Computed values

We ran TM on Ta2CrFe (space group Fm-3m) (+3% biaxial strain in the (001) plane) and found that its DOS near E_F (about ±0.2 eV) is 0.384 states/eV per atom, its average v_F is 3.209 10⁵ m/s, its E(ε) − E(0) is 40.50 meV/atom and its average in-plane normal stress (+ tensile, − compressive) is 14.51 GPa.

We ran LDA on AuTi2C MAX phase and found that its DOS near E_F (about ±0.2 eV) is 0.782 states/eV per atom.

Measurements on unstrained Pt3Co (L1_2 ordered, Pm-3m) find an ordered moment of 1.64 μB (for Co, bulk, chemically ordered, polarized neutron scattering). When Pt3Co (space group C2/m) (under biaxial strain of +2.4% in the (001) plane) is calculated with LDA, the DOS near E_F (about ±0.2 eV) is 1.343 states/eV per atom, the average v_F is 3.032 10⁵ m/s, the DOS spin polarization near E_F is -30.61 % and the largest local spin magnetic moment μ_spin is 1.973 μ_B.

We ran LDA on AuMo (space group Pmmn) (cell parameters taken from TaAu) and found that its DOS near E_F (about ±0.2 eV) is 0.819 states/eV per atom.

When ZrMo2CN2 (space group I4mm) is calculated with rMS-RPBEl, the DOS near E_F (about ±0.2 eV) is 0.410 states/eV per atom.

When W4Cu3 (space group P6/mmm) is calculated with PBEsol, the DOS near E_F (about ±0.2 eV) is 0.816 states/eV per atom, the modulus of rigidity (Hill average) is 65.80 GPa, the Young's modulus (Voigt–Reuss–Hill average) is 182.6 GPa, the elastic modulus C11 is 365.1 GPa, the elastic modulus C12 is 279.4 GPa and the elastic modulus C13 is 160.4 GPa.

We ran r2SCAN on L10 PtV (under uniaxial strain of -2% in the [001] direction) and found that its DOS near E_F (about ±0.2 eV) is 0.647 states/eV per atom, its average v_F is 4.681 10⁵ m/s, its E(ε) − E(0) is 7.124 meV/atom and its applied uniaxial stress (σ > 0 for tension) is -7.859 GPa.

We ran HSE06+D3(BJ) on nickel diselenide (space group P-3m1) and found that its DOS near E_F (about ±0.2 eV) is 0.339 states/eV per atom and its average v_F is 5.747 10⁵ m/s.

We ran HSE12s on PdPb2 (space group I4/mcm) and found that its DOS near E_F (about ±0.2 eV) is 0.408 states/eV per atom.

When La2Y2PSbBi2 (space group P2/m) (under biaxial strain of +1.2% in the (100) plane) is calculated with optB88-vdW, the DOS near E_F (about ±0.2 eV) is 0.151 states/eV per atom.

We ran HSE06 on YLaSbC2 (space group I4mm) (remark: doubtful) and found that its DOS near E_F (about ±0.2 eV) is 0.345 states/eV per atom.

We ran vdW-DF on Al3Ni2Ta (space group P4/mmm) and found that its DOS near E_F (about ±0.2 eV) is 0.409 states/eV per atom.

We ran OFR2 on LaCuO3 (space group R-3c) and found that its DOS near E_F (about ±0.2 eV) is 0.273 states/eV per atom.

We ran LDA on TaHfNbC3 (space group Imm2) and found that its DOS near E_F (about ±0.2 eV) is 0.289 states/eV per atom.

We ran WC on SnAu2Cd (space group Pm) (cell parameters taken from MgAu2Sn) and found that its DOS near E_F (about ±0.2 eV) is 0.309 states/eV per atom and its average v_F is 9.536 10⁵ m/s.

We ran HSE06 on AuCuBa2 (space group P63/mmc) (under uniaxial strain of +1.5% in the [1-100] direction) and found that its DOS near E_F (about ±0.2 eV) is 0.501 states/eV per atom, its E(ε) − E(0) is 0.933 meV/atom and its applied uniaxial stress (σ > 0 for tension) is 0.522 GPa.

We ran PBEsol on L12 HfPt3 (space group Pm-3m) (-2.25% biaxial strain in the (001) plane, other dimensions held) and found that its DOS near E_F (about ±0.2 eV) is 0.068 states/eV per atom, its E(ε) − E(0) is 31.39 meV/atom and its average in-plane normal stress (+ tensile, − compressive) is -14.98 GPa.

We ran mBEEF on SnPtS2Te2 (space group P3m1) (+2% biaxial strain in the (0001) plane, other dimensions held) and found that its DOS near E_F (about ±0.2 eV) is 0.247 states/eV per atom.

We ran HSE06 on AuMoZr2 (space group P4/mmm) and found that its DOS near E_F (about ±0.2 eV) is 0.617 states/eV per atom and its average v_F is 4.662 10⁵ m/s.

We ran r2SCAN on AlIn3N3As (space group Cm) (cell parameters taken from Ga3AlN3As) and found that its DOS near E_F (about ±0.2 eV) is 0.076 states/eV per atom.

We ran PBEsol on NbTiSi (space group Fmmm) and found that its DOS near E_F (about ±0.2 eV) is 0.689 states/eV per atom, its modulus of rigidity (Hill average) is 116.2 GPa, its Young's modulus (Voigt–Reuss–Hill average) is 285.5 GPa, its intraband plasma frequency ω_p (isotropic average) is 3.657 eV, its ρ_0λ averaged over transport directions is 13.45 10⁻¹⁶ Ω m² and its polycrystalline Poisson's ratio ν (Hill average) is 0.229.

We ran r2SCAN on CrTaC (space group P3m1) and found that its DOS near E_F (about ±0.2 eV) is 0.427 states/eV per atom and its average v_F is 4.025 10⁵ m/s.

We ran N12 on Ga2MnBaGe (space group P4/mmm) (under biaxial strain of +2.4% in the (100) plane) and found that its DOS near E_F (about ±0.2 eV) is 0.455 states/eV per atom, its E(ε) − E(0) is 15.88 meV/atom and its average in-plane normal stress (+ tensile, − compressive) is 5.034 GPa.

When Sn3RhCa (space group I4mm) is calculated with PBEsol, the DOS near E_F (about ±0.2 eV) is 0.383 states/eV per atom, the modulus of rigidity (Hill average) is 15.37 GPa, the Young's modulus (Voigt–Reuss–Hill average) is 43.10 GPa, the elastic modulus C11 is 101.0 GPa, the elastic modulus C12 is 47.34 GPa and the elastic modulus C13 is 65.56 GPa.

When Pd2Mo (space group I4/mmm) is calculated with PBEsol, the DOS near E_F (about ±0.2 eV) is 0.872 states/eV per atom, the average v_F is 1.977 10⁵ m/s, the intraband plasma frequency ω_p (isotropic average) is 2.709 eV, the Drude plasma frequency for light polarized in the basal plane is 2.501 eV, the Drude plasma frequency for light polarized along c is 3.083 eV and the ρ_0λ averaged over transport directions is 19.39 10⁻¹⁶ Ω m².

We ran LDA on In2CO (space group R-3m) and found that its DOS near E_F (about ±0.2 eV) is 0.139 states/eV per atom.

We ran PBEsol on L12 Rh3Zr and found that its DOS near E_F (about ±0.2 eV) is 0.888 states/eV per atom, its average v_F is 4.357 10⁵ m/s, its modulus of rigidity (Hill average) is 124.4 GPa, its Young's modulus (Voigt–Reuss–Hill average) is 318.1 GPa, its elastic modulus C11 is 350.2 GPa and its elastic modulus C12 is 184.3 GPa.

We ran LDA on CuAgBa2 (space group R3m) and found that its DOS near E_F (about ±0.2 eV) is 0.523 states/eV per atom, its average v_F is 4.487 10⁵ m/s, its elastic modulus C11 is 53.90 GPa, its elastic modulus C12 is 27.18 GPa, its elastic modulus C13 is 13.96 GPa and its elastic modulus C33 is 29.87 GPa.

We ran v2-sregTM on AuZr4Hf (space group P4/mmm) and found that its DOS near E_F (about ±0.2 eV) is 1.116 states/eV per atom.

When VCu2TeS3 (space group Cm) (under biaxial strain of +0.75% in the (001) plane) is calculated with r2SCAN+D3(BJ), the DOS near E_F (about ±0.2 eV) is 0.541 states/eV per atom, the E(ε) − E(0) is 0.601 meV/atom and the average in-plane normal stress (+ tensile, − compressive) is 0.645 GPa.

When VSnO2 (space group R-3m) is calculated with HISS, the DOS near E_F (about ±0.2 eV) is 0.097 states/eV per atom, the DOS spin polarization near E_F is 2.85 % and the largest local spin magnetic moment μ_spin is 1.702 μ_B.

Experiment gives FeTiO3 (ilmenite, R-3) an ordered moment of 4 μB (for Fe). We ran LAK on FeTiO3 (space group Amm2) and found that its DOS near E_F (about ±0.2 eV) is 0.330 states/eV per atom, its DOS spin polarization near E_F is -97.68 % and its largest local spin magnetic moment μ_spin is 3.731 μ_B.